Computed values

zb-ZnO:Zr with Zr on 2.08% of cation sites and compensating cation vacancies on 2.08% (stress-free, one quasi-random Zn46ZrO48 cell) was studied in r²SCAN+rVV10, where its mean Bader charge of Zn equals 1.28 e, its mean Bader charge of Zr equals 2.51 e and its mean Bader charge of O equals -1.28 e.

Within r²SCAN+rVV10, zinc blende ZnO with Li on 25% of the cation sites and Al on 25% of the cation sites (stress-free, one quasi-random Zn24Li12Al12O48 cell) is found to have a mean Bader charge of Zn of 1.27 e, a mean Bader charge of Al of 2.56 e, a mean Bader charge of Li of 0.89 e and a mean Bader charge of O of -1.50 e.

the zinc blende polymorph of ZnO with an anion-site Se fraction of 4.17% (stress-free, Zn48O46Se2 cell) was studied in r²SCAN+rVV10, where its mean Bader charge of Zn equals 1.26 e, its mean Bader charge of O equals -1.28 e and its mean Bader charge of Se equals -0.87 e.

Within r²SCAN+rVV10, Li+B co-substituted ZnO in the zinc blende structure (cation site fractions: Li 4.17%, B 4.17%) (stress-free, one quasi-random Zn44Li2B2O48 cell) is found to have a mean Bader charge of Zn of 1.28 e, a mean Bader charge of B of 2.42 e, a mean Bader charge of Li of 0.89 e and a mean Bader charge of O of -1.31 e.